Crystal	Space group	Method	Result
Hf3Zr2In3	No. 47	DFT-r2SCAN	reflectance (450 nm) 46 %; reflectance (550 nm) 50 %; reflectance (633 nm) 54 %; reflectance (650 nm) 55 %
C8H20NiO4P2S4	No. 14	r²SCAN+rVV10	electrons per atom (filled shells, Ni 3d) 8.8; band centre from the valence band top (filled shells, Ni 3d) -0.96 eV; electrons per atom (filled shells, H 1s) 0.7; band centre from the valence band top (filled shells, H 1s) -5.85 eV; electrons per atom (filled shells, C 2p) 3.0; band centre from the valence band top (filled shells, C 2p) -5.95 eV
Ag3Au2Zn3	No. 47	DFT-r2SCAN	states at the Fermi level per eV per atom of its element (Ag 4d) 0.040; states at the Fermi level per eV per atom of its element (Au 5d) 0.063; states at the Fermi level per eV per atom of its element (Zn 3d) 0.005
Yb4OCl6	P63mc	DFT-r2SCAN	energy above hull 0.0 meV/atom; cohesive energy 4.43 eV/atom; density 6.32 g/cm³; formation energy with spin-orbit coupling -2.684 eV/atom